Computed values

When rhombohedral TaNbCN (space group R3m) is calculated with r²SCAN (remark: doubtful: it includes the strain energy of another functional's geometry), the heat of formation is -0.96 eV atom⁻¹.

When Ru2Si (space group P63/mmc) is calculated with DFT-LDA, the heat of formation is -0.17 eV atom⁻¹.